When TaNbCN (space group Cm) (-2.4% uniaxial strain along [100]) is calculated with PBE, the near-Fermi-level density of states (DOS, window half-width ≈ 0.2 eV) is 0.509 states/eV per atom, the avg. Fermi velocity v_F is 3.431 10⁵ m/s, the E_strain is 9.075 meV per atom and the longitudinal stress in uniaxial tension (+) or compression (−) is -10.78 GPa.
When Ag3Cu3Sn2 (space group Pm, no. 6) is calculated with LDA, the near-Fermi-level density of states (DOS, window half-width ≈ 0.2 eV) is 0.260 states/eV per atom.
When In2GaSb3 (space group P3m1, no. 156) is calculated with PBEsol, the near-Fermi-level density of states (DOS, window half-width ≈ 0.2 eV) is 0.042 states/eV per atom, the polycrystalline shear modulus in the Voigt-Reuss-Hill approximation is 22.74 GPa, the Hill-averaged Young's modulus is 58.37 GPa, the C11 is 78.22 GPa, the C12 is 29.46 GPa and the C13 is 25.73 GPa.
We ran LDA on La2AgCuSi2 (space group P-6m2, no. 187) (+1.6% uniaxial deformation along [0001], cell otherwise fixed) and found that its near-Fermi-level density of states (DOS, window half-width ≈ 0.2 eV) is 0.680 states/eV per atom.
When Au8S (space group Immm, no. 71) (starting from the Immm structure) is calculated with PBEsol, the near-Fermi-level density of states (DOS, window half-width ≈ 0.2 eV) is 0.332 states/eV per atom.
When Eu3InO (space group Pm-3m, no. 221) is calculated with PBE (remark: doubtful), the near-Fermi-level density of states (DOS, window half-width ≈ 0.2 eV) is 2.066 states/eV per atom and the spin polarization P close to the Fermi level is 57.13 %.
When Nb2CuAl (space group Pmmm) is calculated with r²SCAN, the near-Fermi-level density of states (DOS, window half-width ≈ 0.2 eV) is 0.579 states/eV per atom.
When NaSb (space group F-43m, no. 216) is calculated with PBEsol, the near-Fermi-level density of states (DOS, window half-width ≈ 0.2 eV) is 1.846 states/eV per atom, the avg. Fermi velocity v_F is 3.194 10⁵ m/s and the relative energy E_rel (reference: P21/c structure) is 1017 meV per atom.
We ran PW91 on BiCu (space group P63/mmc) and found that its near-Fermi-level density of states (DOS, window half-width ≈ 0.2 eV) is 0.415 states/eV per atom and its avg. Fermi velocity v_F is 8.614 10⁵ m/s.
When B2 ZrRu is calculated with PBE, the near-Fermi-level density of states (DOS, window half-width ≈ 0.2 eV) is 0.318 states/eV per atom and the avg. Fermi velocity v_F is 6.512 10⁵ m/s.
We ran PBEsol on Cd3P2 (space group P-3m1, no. 164) and found that its near-Fermi-level density of states (DOS, window half-width ≈ 0.2 eV) is 0.186 states/eV per atom, its C11 is 97.76 GPa, its C12 is 71.27 GPa, its C13 is 46.26 GPa, its C33 is 101.8 GPa and its C44 is 6.37 GPa.
When Zr2InN (space group P63/mmc, no. 194) is calculated with r²SCAN, the near-Fermi-level density of states (DOS, window half-width ≈ 0.2 eV) is 0.393 states/eV per atom.
When Y2InAs3 (space group P-6m2, no. 187) is calculated with PBEsol, the near-Fermi-level density of states (DOS, window half-width ≈ 0.2 eV) is 0.216 states/eV per atom.
We ran r²SCAN on C15 ZrMn2 (space group Fd-3m, no. 227) (magnetic ordering: ferromagnetic) and found that its near-Fermi-level density of states (DOS, window half-width ≈ 0.2 eV) is 1.002 states/eV per atom, its spin polarization P close to the Fermi level is 33.08 % and its maximum site-projected spin moment is 1.778 μ_B.
When face-centered cubic Pt is calculated with PBEsol, the near-Fermi-level density of states (DOS, window half-width ≈ 0.2 eV) is 1.890 states/eV per atom and the avg. Fermi velocity v_F is 4.143 10⁵ m/s.
When Cu3Au-type PdAu3 is calculated with WC, the near-Fermi-level density of states (DOS, window half-width ≈ 0.2 eV) is 0.350 states/eV per atom.